| formula | system | functional | remark | result |
|---|---|---|---|---|
| *HCOOH → *CHOH + *O on CH<sub>2</sub>CHCHCH<sub>2</sub>*-precovered Ru(0001), 2.0 CH<sub>2</sub>CHCHCH<sub>2</sub>* nm⁻² | in-plane cell area 1.02 nm² | optB88-vdW//rev-vdW-DF2 | the same calculation in rev-vdW-DF2 missed its lab check on clean surfaces' barriers; any barrier to entering the layer is left out | energy of the transition state relative to the gas-phase reactant -0.13 eV |
| *Ir(CH<sub>2</sub>CHCH<sub>2</sub>)(CO)<sub>3</sub> → *Ir(CH<sub>2</sub>CCH<sub>2</sub>)(CO)<sub>3</sub> + *H on CH<sub>2</sub>CHCH<sub>2</sub>*-precovered Ir(111), 3.1 CH<sub>2</sub>CHCH<sub>2</sub>* nm⁻² | in-plane cell area 1.61 nm² | RPBE//rev-vdW-DF2 | the barrier may be far too high, as the path may not begin at the reactant's lowest pose | energy of the transition state relative to the gas-phase reactant 0.93 eV; energy of the transition state less that on the clean surface, both relative to the gas 2.20 eV |
| dissociation of adsorbed RhCl(PF3)2 to adsorbed RhCl(PF3) and PF3 on the Rh(211) surface with NH preadsorbed at a coverage of 7.9 nm⁻² | 1.78 nm² surface supercell | optB88-vdW//rev-vdW-DF2 | the same calculation in rev-vdW-DF2 missed its lab check on clean surfaces' barriers; the saddle has no imaginary mode on a rigid slab | energy of the transition state relative to the gas-phase reactant -2.56 eV |
| reaction Ti(N(CH3)2)3(Cp)* → Ti(CH3NCH2)(N(CH3)2)2(Cp)* + H* on Si-terminated C54-TiSi2(111) precovered with 3.3 N(CH3)2 per nm² | in-plane cell area 1.82 nm² | RPBE//rev-vdW-DF2 | the surface itself rearranges | energy of the transition state relative to the gas-phase reactant 2.15 eV |